DFT results

We ran r2SCAN+rVV10 on an N atom (bonded to 3 C) of intact adsorbed NEt3 on Ru(0001) with one hcp-bound O atom per four top-layer Ru atoms (2×2 periodicity) (surface coverage 0.99 nm⁻²) and found that its minimum N–C bond length is 1.41 Å, its longest N–C bond length is 1.46 Å and its z coordinate relative to the highest non-hydrogen atom of the slab without adsorbate is 2.6 Å.

We ran r2SCAN+rVV10 on rhodium (100) surface, bare before adsorption, with 27.9 × 10¹⁴ O atoms/cm² adsorbed (lateral cell area of 1.15 nm²) (remark: a rebuilt layer, which a real surface needn't reach; from a provisional projection; its electronic state is in doubt) and found that its avg. ICOHP (Rh–Rh back bonds, intact), before modification, surface Rh binding 6 added O is -1.42 eV and its ICOHP_avg,after of retained Rh–Rh back bonds for surface Rh coordinated by 6 added O is -0.26 eV.

When the gas-phase reaction [SiH2]2 → 2 SiH2 is calculated with r2SCAN-D4//PBE0-D3(BJ) (remark: not checked against measurements), the dissociation enthalpy at 298 K is 295.8 kJ/mol.

We ran RPBE//r2SCAN+rVV10 on the removal of one surface atom as H2O(g) on hydroxylated (010) face of beta-Ga2O3, bearing 5.8 terminal and 5.8 bridging OH per square nanometer, onto which 0.7 HF per square nanometer have been adsorbed (lateral cell area of 1.37 nm²) (remark: not checked against measurements; an upper bound) and found that its energy required for removal at the least strongly held site found, any ligands being taken from the surface is 0.25 eV.